Relaxed structures from a DFT study of Au on Ga's site in Ga7AlAs8 (F-43m)

They can include metastable forms and reference structures, such as a clean host or a free molecule. Learned potentials proposed many of the starting structures, and made any amorphous part.

A periodic cell (Al4As32AuGa27, charge +2), relaxed in DD-RSH-CAM:
64
Lattice="0 11.3396 0 -11.3396 0 0 0 0 11.3396" pbc="T T T"
Al -0.012 5.661 0.021
Ga -2.861 8.479 0.038
Al -5.679 11.329 0.021
As -7.091 1.426 1.403
As -9.913 4.249 1.403
As -4.245 4.246 1.431
As -7.094 7.095 1.43
As -1.419 7.072 1.425
As -4.268 9.921 1.425
As -1.468 1.384 1.484
As -9.956 9.872 1.484
Ga -8.508 0.052 2.833
Ga -11.288 2.833 2.833
Ga -5.673 2.835 2.835
Ga -8.505 5.667 2.835
Ga -2.835 5.676 2.844
Ga -5.664 8.504 2.844
Ga -0.033 8.475 2.876
Ga -2.865 11.306 2.876
As -9.934 1.406 4.288
As -4.256 1.43 4.264
As -1.425 4.246 4.255
As -7.085 4.255 4.256
As -9.909 7.084 4.264
As -4.269 7.071 4.274
As -7.094 9.914 4.254
As -1.418 9.921 4.279
Ga -5.664 0.03 5.673
Ga -8.493 2.847 5.676
Ga -2.828 2.836 5.685
Ga -11.31 5.677 5.673
Al -5.676 5.663 5.684
Ga -8.504 8.512 5.685
Ga -2.838 8.502 5.671
Al -0.012 11.328 5.689
As -7.069 1.427 7.077
As -1.395 1.426 7.098
As -9.913 4.271 7.077
As -4.251 4.256 7.094
As -7.084 7.089 7.093
As -1.426 7.094 7.101
As -9.914 9.945 7.098
As -4.246 9.914 7.101
Ga -8.485 0.037 8.495
Ga -2.823 0.051 8.515
Ga -5.668 2.845 8.504
Ga -11.303 2.855 8.495
Ga -8.495 5.672 8.504
Ga -2.827 5.665 8.515
Ga -11.288 8.517 8.515
Ga -5.675 8.513 8.515
As -9.899 1.44 9.899
As -4.278 1.405 9.943
As -1.395 4.25 9.924
As -7.071 4.269 9.92
As -9.935 7.061 9.943
As -4.254 7.086 9.917
As -7.09 9.944 9.924
As -1.47 9.87 9.953
Au -11.315 0.025 11.321
Ga -2.819 2.827 11.298
Ga -8.489 2.85 11.309
Ga -5.664 5.676 11.316
Ga -8.513 8.521 11.298

A periodic cell (Al4As32AuGa27, charge +1, net moment 1 μB), relaxed in DD-RSH-CAM:
64
Lattice="0 11.3396 0 -11.3396 0 0 0 0 11.3396" pbc="T T T"
Al -0.021 5.653 0.001
Ga -2.873 8.466 0.028
Al -5.687 11.32 0
As -7.098 1.415 1.388
As -1.495 1.397 1.428
As -9.925 4.243 1.388
As -4.268 4.252 1.418
As -7.087 7.072 1.418
As -1.425 7.064 1.416
As -9.944 9.843 1.428
As -4.275 9.916 1.415
Ga -8.526 0.026 2.804
Ga -11.315 2.817 2.805
Ga -5.682 2.827 2.825
Ga -8.513 5.658 2.825
Ga -2.845 5.666 2.836
Ga -5.673 8.495 2.836
Ga -0.02 8.475 2.847
Ga -2.864 11.321 2.846
As -4.265 1.417 4.249
As -7.092 4.248 4.243
As -1.426 4.235 4.235
As -9.922 7.075 4.249
As -7.106 9.915 4.234
As -1.422 9.918 4.246
As -9.947 1.394 4.257
As -4.27 7.07 4.264
Ga -5.672 0.02 5.66
Ga -8.508 2.833 5.656
Ga -2.834 2.825 5.667
Ga -11.32 5.669 5.66
Al -5.682 5.658 5.671
Ga -8.516 8.507 5.667
Ga -2.835 8.506 5.659
Al -0.019 11.321 5.671
As -7.081 1.418 7.061
As -1.402 1.418 7.083
As -4.256 4.247 7.074
As -9.922 4.259 7.06
As -7.092 7.084 7.073
As -1.427 7.088 7.087
As -9.922 9.938 7.083
As -4.251 9.914 7.088
Ga -8.496 0.033 8.491
Ga -2.824 0.041 8.518
Ga -11.307 2.844 8.491
Ga -5.676 2.837 8.489
Ga -8.503 5.664 8.489
Ga -2.834 5.659 8.5
Ga -11.299 8.514 8.516
Ga -5.681 8.506 8.501
As -9.896 1.444 9.88
As -4.285 1.405 9.928
As -1.41 4.242 9.907
As -7.078 4.262 9.903
As -9.935 7.053 9.927
As -4.265 7.075 9.9
As -7.099 9.93 9.908
As -1.481 9.856 9.942
Au -11.321 0.018 11.303
Ga -8.495 2.845 11.296
Ga -2.85 2.845 11.309
Ga -5.673 5.668 11.314
Ga -8.496 8.489 11.308

A periodic cell (Al4As32AuGa27, net moment 2 μB), relaxed in DD-RSH-CAM:
64
Lattice="0 11.3396 0 -11.3396 0 0 0 0 11.3396" pbc="T T T"
Al -0.013 5.655 0.01
Ga -2.856 8.484 0.004
Al -5.683 11.329 0.01
As -7.098 1.419 1.402
As -9.92 4.243 1.402
As -4.255 4.253 1.416
As -7.088 7.085 1.416
As -1.417 7.082 1.415
As -4.259 9.922 1.416
As -1.465 1.405 1.459
As -9.935 9.874 1.458
Ga -8.517 0.012 2.824
Ga -11.328 2.824 2.825
Ga -5.676 2.829 2.826
Ga -8.511 5.664 2.827
Ga -2.835 5.67 2.832
Ga -5.67 8.504 2.833
Ga -0.007 8.484 2.854
Ga -2.857 11.333 2.854
As -7.086 4.252 4.247
As -7.09 9.92 4.25
As -9.935 1.405 4.265
As -4.265 1.422 4.26
As -1.419 4.251 4.251
As -9.917 7.076 4.259
As -4.266 7.073 4.259
As -1.421 9.92 4.256
Ga -5.669 0.012 5.667
Ga -8.504 2.836 5.666
Ga -2.83 2.828 5.671
Ga -11.326 5.672 5.667
Al -5.678 5.661 5.673
Ga -8.512 8.51 5.672
Ga -2.839 8.501 5.665
Al -0.012 11.329 5.675
As -7.071 1.424 7.069
As -1.403 1.419 7.09
As -9.916 4.269 7.07
As -4.252 4.252 7.079
As -7.087 7.087 7.079
As -1.422 7.085 7.087
As -9.922 9.938 7.089
As -4.254 9.918 7.088
Ga -8.495 0.037 8.49
Ga -2.828 0.013 8.511
Ga -11.302 2.844 8.491
Ga -5.666 2.836 8.502
Ga -8.505 5.675 8.502
Ga -2.833 5.662 8.507
Ga -11.326 8.511 8.51
Ga -5.679 8.508 8.507
As -4.269 1.402 9.934
As -9.878 1.46 9.872
As -1.404 4.244 9.916
As -7.074 4.267 9.911
As -9.94 7.07 9.935
As -4.261 7.079 9.912
As -7.095 9.937 9.917
As -1.463 9.874 9.928
Au -11.306 0.034 11.3
Ga -8.497 2.843 11.297
Ga -2.829 2.825 11.323
Ga -5.669 5.671 11.319
Ga -8.514 8.51 11.322

A periodic cell (Al4As32AuGa27, charge -1, net moment 1 μB), relaxed in DD-RSH-CAM:
64
Lattice="0 11.3396 0 -11.3396 0 0 0 0 11.3396" pbc="T T T"
Au -11.313 0.031 0.023
Ga -2.873 2.857 0.02
Ga -8.484 8.466 0.017
As -7.109 1.404 1.395
As -1.502 1.433 1.399
As -9.936 4.232 1.395
As -4.286 4.275 1.422
As -7.065 7.056 1.421
As -1.416 7.082 1.412
As -9.91 9.836 1.395
As -4.257 9.924 1.411
Ga -2.848 0.031 2.822
Ga -5.687 2.82 2.82
Ga -0.041 2.81 2.796
Ga -8.519 5.653 2.82
Ga -2.84 5.673 2.832
Ga -11.311 8.492 2.823
Ga -5.667 8.501 2.83
Ga -8.536 11.301 2.793
As -9.956 1.387 4.224
As -7.096 4.244 4.245
As -7.09 9.919 4.247
As -1.412 9.929 4.217
As -4.274 1.415 4.258
As -1.422 4.253 4.25
As -9.924 7.066 4.257
As -4.263 7.078 4.266
Ga -8.527 2.813 5.64
Ga -5.674 0.007 5.666
Ga -2.838 2.825 5.665
Ga -11.332 5.667 5.666
Al -5.683 5.657 5.668
Ga -8.515 8.503 5.664
Ga -2.823 8.517 5.65
Al -0.015 11.323 5.664
As -7.089 1.415 7.061
As -1.409 1.415 7.085
As -9.925 4.25 7.06
As -4.256 4.253 7.08
As -7.087 7.084 7.079
As -1.42 7.09 7.08
As -9.925 9.93 7.085
As -4.248 9.921 7.081
Ga -8.508 0.036 8.501
Ga -2.824 0.006 8.523
Ga -11.303 2.831 8.501
Ga -5.677 2.825 8.493
Ga -8.515 5.662 8.492
Ga -2.828 5.664 8.505
Ga -11.333 8.511 8.52
Ga -5.676 8.512 8.504
As -9.903 1.436 9.878
As -4.271 1.41 9.931
As -1.42 4.233 9.918
As -7.083 4.258 9.905
As -9.93 7.066 9.93
As -4.264 7.077 9.908
As -7.105 9.92 9.918
As -1.445 9.889 9.928
Ga -8.514 2.826 11.286
Ga -5.675 5.665 11.32
Al -0.018 5.653 11.337
Ga -2.847 8.492 11.332
Al -5.687 11.323 11.337

A periodic cell (Al4As32AuGa27, charge -2), relaxed in DD-RSH-CAM:
64
Lattice="0 11.3396 0 -11.3396 0 0 0 0 11.3396" pbc="T T T"
Ga -2.842 2.833 0.049
Al -0.014 5.666 0.009
Ga -8.523 8.513 0.049
Al -5.688 11.337 0.008
As -7.106 1.415 1.421
As -1.443 1.448 1.438
As -9.937 4.245 1.419
As -4.274 4.278 1.422
As -7.077 7.08 1.42
As -1.414 7.109 1.41
As -9.91 9.915 1.433
As -4.244 9.938 1.409
Ga -2.826 0.052 2.822
Ga -5.679 2.834 2.833
Ga -0.054 2.832 2.836
Ga -8.519 5.673 2.831
Ga -2.833 5.69 2.829
Ga -11.297 8.527 2.82
Ga -5.664 8.519 2.828
Ga -8.522 11.297 2.834
As -1.414 9.937 4.239
As -9.945 1.407 4.253
As -4.27 1.419 4.265
As -7.098 4.255 4.259
As -1.424 4.277 4.269
As -9.933 7.082 4.264
As -4.269 7.085 4.265
As -7.075 9.927 4.268
Ga -5.678 0.015 5.674
Ga -8.525 2.826 5.672
Ga -2.837 2.833 5.674
Ga -11.337 5.675 5.674
Al -5.685 5.667 5.681
Ga -8.519 8.516 5.673
Ga -2.833 8.519 5.66
Al -0.013 11.337 5.682
As -7.088 1.418 7.085
As -1.425 1.415 7.102
As -9.934 4.264 7.084
As -4.263 4.254 7.093
As -7.098 7.091 7.092
As -1.424 7.08 7.074
As -9.936 9.926 7.103
As -4.273 9.927 7.071
Ga -8.523 0.042 8.519
Ga -11.309 2.828 8.518
Ga -5.675 2.827 8.522
Ga -8.524 5.677 8.52
Ga -2.837 5.672 8.515
Ga -5.678 8.514 8.514
Ga -0.054 8.513 8.519
Ga -2.839 11.297 8.518
As -4.256 1.406 9.941
As -9.9 1.451 9.897
As -1.424 4.245 9.932
As -7.088 4.264 9.93
As -9.944 7.095 9.94
As -4.269 7.082 9.929
As -7.107 9.926 9.931
As -1.437 9.915 9.906
Au -11.328 0.038 11.324
Ga -8.522 2.829 11.305
Ga -5.678 5.675 11.333
Ga -2.825 8.527 11.293

A periodic cell (Al4As32AuGa27, charge -1, net moment 1 μB), relaxed in HSE06:
64
Lattice="0 11.3396 0 -11.3396 0 0 0 0 11.3396" pbc="T T T"
Ga -2.797 2.81 0.041
Al -11.335 5.655 0.017
Al -5.664 11.324 0.015
As -7.088 1.416 1.412
As -9.917 4.231 1.422
As -4.25 4.252 1.423
As -7.079 7.089 1.421
As -1.414 7.083 1.42
As -9.932 9.893 1.442
As -4.216 9.926 1.415
As -1.399 1.432 1.502
Ga -8.523 0.004 2.825
Ga -2.822 0.03 2.848
Ga -5.666 2.825 2.838
Ga -8.505 5.663 2.828
Ga -2.831 5.673 2.841
Ga -11.331 8.492 2.846
Ga -5.65 8.517 2.824
Ga -0.02 2.856 2.872
As -7.08 9.92 4.25
As -9.928 1.413 4.268
As -4.258 1.416 4.275
As -7.082 4.251 4.255
As -1.421 4.274 4.285
As -9.909 7.076 4.265
As -4.262 7.081 4.26
As -1.413 9.92 4.255
Ga -5.665 0.008 5.675
Ga -8.493 2.825 5.675
Ga -2.82 2.821 5.688
Ga -11.321 5.664 5.676
Al -5.667 5.658 5.682
Ga -8.504 8.511 5.677
Ga -2.83 8.5 5.667
Al -11.335 11.323 5.685
As -7.061 1.416 7.088
As -1.398 1.404 7.11
As -4.243 4.242 7.098
As -9.904 4.257 7.083
As -7.081 7.086 7.09
As -1.421 7.056 7.066
As -9.917 9.918 7.108
As -4.247 9.917 7.09
Ga -8.499 0.036 8.508
Ga -11.288 2.828 8.513
Ga -5.64 2.813 8.526
Ga -8.492 5.664 8.514
Ga -2.82 5.652 8.518
Ga -5.665 8.503 8.515
Ga -0.017 8.467 8.485
Ga -2.795 11.302 8.535
As -9.877 1.437 9.902
As -1.398 4.231 9.935
As -7.06 4.251 9.925
As -9.927 7.07 9.927
As -4.257 7.066 9.924
As -1.395 9.836 9.912
As -7.089 9.927 9.924
As -4.222 1.389 9.953
Au -0.026 0.035 11.31
Ga -8.5 2.832 11.304
Ga -5.665 5.666 11.332
Ga -8.521 8.511 11.335
Ga -2.823 8.492 11.312
